La3SiN4F (space group Pnma) | r2SCAN | RMS atomic displacement (La, a axis, 298 K): 0.072 Å | root mean square displacement (RMSD) of La along the crystallographic b axis at 298 K: 0.068 Å | u<sub>rms</sub> of La along c at 298 K: 0.075 Å | RMS atomic displacement (Si, a axis, 298 K): 0.061 Å | root mean square displacement (RMSD) of Si along the crystallographic b axis at 298 K: 0.058 Å | u<sub>rms</sub> of Si along c at 298 K: 0.061 Å
ScSnNbO6 (space group P42nm), at 600 K | r2SCAN | a-axis lattice thermal conductivity of a single 100 nm grain: 4.6 W m-1 K-1 | lattice contribution to the thermal conductivity along b within one grain of size 100 nm: 4.6 W m-1 K-1 | κ<sub>L</sub> ∥ c (within one 100 nm grain): 4.3 W m-1 K-1
BrLaO (space group P4/nmm), mobile electrons | r²SCAN + SOC | maximum power factor divided by relaxation time at room temperature: 4.0 ×10¹⁰ W/(m K² s) | maximum power factor divided by relaxation time at 600 K: 10 ×10¹⁰ W/(m K² s) | maximum power factor divided by relaxation time at 900 K: 15 ×10¹⁰ W/(m K² s)
BeS (space group P63mc) | r2SCAN (remark: without LO-TO splitting) | highest-frequency Γ mode without LO–TO splitting: 672 cm^-1